Simulation summary

MgAu6In (space group P-6m2) was studied in PBEsol, where its enthalpy of formation equals -0.27 eV/atom.
CoRuPd4Al6 (space group I4/mmm) was studied in r²SCAN+rVV10, where its enthalpy of formation equals -0.81 eV/atom.
Within PET-OMAD-S (machine-learned potential), Zn2Hg4Se5Te (space group P3m1) is found to have an enthalpy of formation of -0.29 eV/atom.
Pd2Au3In3 (space group P-62m) was studied in SOGGA11, where its enthalpy of formation equals -0.34 eV/atom.